{"formula": "first transition state in the aqueous cleavage of the Al-N bond of [Al(OH)3-NH2]⁻ (a cluster model of AlN in an alkali) by HF with H3O⁺", "case": "3 further explicit waters, etchant at 1 mol/L, its parts already together, a path on which the metal first binds the new group; at this point: Al-F forms and 3 H transfers", "xc": "ωB97M-V/SMD//B3LYP-D4", "WBI(Al–N_leaving)": 0.38, "q_IAO(central Al) [e]": 1.50, "IAO partial charge of the leaving nitrogen atom [e]": -0.81, "WBI(Al–F, forming)": 0.15}
{"formula": "third intermediate in the aqueous cleavage of the Si-O bond of SiF3-OGe(OH)3 (a cluster model of SiGe's oxide) by acid hydrolysis with H3O⁺", "case": "3 further explicit waters, etchant at 1 mol/L, associative path; at this point: adduct", "xc": "B3LYP-D4/C-PCM", "Si–O_LG distance (LG: leaving group) [Å]": 1.837}
{"formula": "gas-phase reaction MoO2Br2 + cyclo[OSiH2OSiH2] → MoO2(OSiH2OSiH2Br)Br", "case": "second reactant: a molecular model of a siloxane ring of two Si; surface modeled: silica", "xc": "transition-state theory with Eckart tunneling on PBE0-D3(BJ)//ωB97X-D3(BJ)", "remark": "not checked against measurements; overstated, as the saddle lies below the reactants", "log₁₀ of the second-order rate constant (cm³ molecule⁻¹ s⁻¹) in the infinite-pressure limit at 100 °C": -14.4, "log₁₀ of the second-order rate constant (cm³ molecule⁻¹ s⁻¹) in the infinite-pressure limit at 200 °C": -14.5, "log₁₀ of the second-order rate constant (cm³ molecule⁻¹ s⁻¹) in the infinite-pressure limit at 300 °C": -14.5, "log₁₀ of the second-order rate constant (cm³ molecule⁻¹ s⁻¹) in the infinite-pressure limit at 400 °C": -14.5}
{"formula": "freestanding (100)-oriented nonpolar Pbcn Hf0.5Zr0.5O2 thin film with a thickness of 6 cation layers", "case": "orientation given in the axes of a 4.9 × 5.7 × 5.2 Å cell, Hf planes alternating with Zr planes, 1 H2O per surface, in-plane cell area 30 Å²", "xc": "r2SCAN+rVV10", "remark": "not checked against measurements; sensitive to the arrangement of H", "absolute electrostatic potential energy difference between the vacuum regions on either side of the slab [eV]": 0.02, "ionisation potential shift relative to the clean slab (measured from the bulk valence band maximum, averaged over the two faces) [eV]": -0.76}